{"formula": "Si(100)-(2×1) with two H atoms per dimer, one at each end", "case": "surface Si atom (bonded to 3 Si, and to O and Ru of the adsorbate; 1.2 Å below the adsorbate-free surface's top heavy atom) beside reacted RuO4 (split into O2Ru (on Si) and 2 × O (on Si)), coverage 0.85 × 10¹⁴ cm⁻²", "xc": "HSE06 ΔSCF on r2SCAN+rVV10 geometries", "remark": "its lab check passed, but had no case like this; other products may be lower", "binding energy Eb of the silicon 2p3/2 level with respect to the vacuum level of the surface without adsorbates (calibrated to one measured line) [eV]": 104.91, "Si 2p3/2 CLS relative to the substrate component [eV]": 1.00}
{"formula": "amorphous SiO₂ with a surface OH density of 4.1 nm⁻²", "case": "surface Si atom (bonded to 3 O, and to F of the adsorbate; 1.7 Å below the adsorbate-free surface's top heavy atom) beside reacted F2 (split into F (on Si) and FHO (with OH from the slab, with no bond to the surface)), coverage 0.69 × 10¹⁴ cm⁻²", "xc": "r2SCAN ΔSCF on r2SCAN+rVV10 geometries", "remark": "its lab check passed, but had no case like this; one small patch, and a learned potential made the glass; the surface is metastable, as it has a lower form; other products may be lower", "binding energy Eb of the silicon 2p3/2 level with respect to the vacuum level of the surface without adsorbates (calibrated to one measured line) [eV]": 109.14, "Si 2p3/2 CLS relative to the substrate component [eV]": 0.28, "Si 2p3/2 initial-state shift vs. the substrate line [eV]": -0.03, "final-state contribution to the Si 2p3/2 core-level shift relative to the substrate peak [eV]": 0.31}